We ran PET-OMAD-S (machine-learned potential) on Zn<sub>8</sub>Ag [I4/mmm] and found that its elastic constant C44 is 4.21 GPa and its Poisson's ratio (Hill average) is 0.470.

We ran LDA+U on CrHfF<sub>6</sub> [I4/mmm] (no spin) and found that its volume is 15.3 Å³ per atom.

We ran DFT-PBEsol on ZrCo5 [F-43m] (-2.4% uniaxial strain along [111]) and found that its volume is 12.0 Å³ per atom.

When Au<sub>2</sub>Ge<sub>3</sub> [P6<sub>3</sub>/mmc] is calculated with hybrid DFT (HSE06), the formation energy is 0.16 eV per atom.

We ran hybrid DFT (HSE06) on In4SiS4 [Cc] (+2% uniaxial strain along [010], other dimensions held) and found that its calculated band gap is 0.98 eV.

We ran DFT-PBEsol on Ag2 Al1 Te4 Zn1 [C2] and found that its volume is 29.4 Å³ per atom.

When TiAl3-type Pd3In [I4/mmm] (+3.6% shear strain between [100] and [001]) is calculated with r2SCAN+rVV10, the density of states within about 0.2 eV of the Fermi level is 0.382 states/eV per atom, the mean Fermi velocity is 6.796 10⁵ m/s, the energy relative to the unstrained cell is 5.608 meV/atom and the shear stress is 3.082 GPa.

We ran DFT (LDA) on Sn2H6Cl5SeTa [Cmc21] (remark: doubtful: it includes the strain energy of another functional's geometry) and found that its formation energy is -0.54 eV per atom.